DFT results

Crystal; Symmetry; Case; Theory; Remark; Result
ScAuSi (11-20) surface; P-6m2; t_film = 4.2 Å; hybrid DFT (HSE06); -; density of states within about 0.2 eV of the Fermi level 0.506 states/eV per atom
Ca5Ga (110) surface; P4/mmm; t_film = 10.6 Å; DFT (PBEsol); -; density of states within about 0.2 eV of the Fermi level 1.027 states/eV per atom
Fe5CoPt4; Pmmm; -; DFT (PBEsol); -; "density of states within about 0.2 eV of the Fermi level 0.802 states/eV per atom; spin polarisation near the Fermi level -42.18 %; shear modulus (Hill average) 89.23 GPa; Young's modulus (Hill average) 236.6 GPa; largest spin moment on one atom 2.888 μB; Poisson's ratio (Hill average) 0.326"
V4WRu (101) surface; P4/mmm; t_film = 11.3 Å; hybrid DFT (HSE06); -; density of states within about 0.2 eV of the Fermi level 0.503 states/eV per atom
YPt2In (010) surface; P21/m; t_film = 6.5 Å; DFT (PBEsol); doubtful; density of states within about 0.2 eV of the Fermi level 0.537 states/eV per atom
ScRu3Sn2 (10-10) surface; P-3m1; t_film = 7.8 Å; DFT (r2SCAN); -; density of states within about 0.2 eV of the Fermi level 0.674 states/eV per atom
Co2NiSi3; -; (11-20) surface slab, ~8 Å thick ({110} of the parent cubic lattice); DFT (LDA); -; density of states within about 0.2 eV of the Fermi level 0.679 states/eV per atom
TaPd2 (100) surface; Immm; t_film = 7.1 Å; r2SCAN+SOC; -; density of states within about 0.2 eV of the Fermi level 0.756 states/eV per atom
Nb3W2Mo3; P-1; -; optB88-vdW; -; density of states within about 0.2 eV of the Fermi level 0.482 states/eV per atom
In4AlP4Sb (100) surface; I-4m2; t_film = 6.3 Å; DFT (r2SCAN); -; density of states within about 0.2 eV of the Fermi level 0.089 states/eV per atom
Sr4Au2N (100) surface; I4/mmm; t_film = 12.6 Å; rev-vdW-DF2; -; density of states within about 0.2 eV of the Fermi level 0.501 states/eV per atom
Ru4FeAl5 (110) surface; P4/mmm; t_film = 6.3 Å; DFT (PBEsol); -; "density of states within about 0.2 eV of the Fermi level 0.908 states/eV per atom; spin polarisation near the Fermi level -6.09 %; largest spin moment on one atom 2.233 μB"